{"formula": "Zr5CuBi3(11-20) surface", "sg": "P6_3/mcm, No. 193", "xc": "r²SCAN+rVV10", "work function Φ [eV]": 4.01}
{"formula": "CaPtIn2(112) surface", "sg": "Cmcm, No. 63", "xc": "r²SCAN+rVV10", "work function Φ [eV]": 3.94}